Within DFT-r2SCAN, VCo4Pt (P6/mmm) is found to have a log moment slope with log volume of 1.16 and a hydrostatic bulk modulus of 196 GPa. Within DFT-r2SCAN, Sc8Zr (Fmm2) is found to have a log moment slope with log volume of 0.08 and a hydrostatic bulk modulus of 57.9 GPa. Ni3AuC (Pm-3m) was studied in DFT-r2SCAN, where its log moment slope with log volume equals 1.24 and its hydrostatic bulk modulus equals 221 GPa. Within DFT-r2SCAN, Sc2Cr2Ge2C (I4/mmm) is found to have a log moment slope with log volume of 1.36 and a hydrostatic bulk modulus of 99.5 GPa.